[r2SCAN-L] MnCo3Pd (space group Imm2): near-Fermi-level density of states (DOS, window half-width ≈ 0.2 eV) = 1.274 states/eV per atom, spin polarisation of the electronic states near the Fermi level = -5.27 %, maximum site-projected spin moment = 2.495 μ_B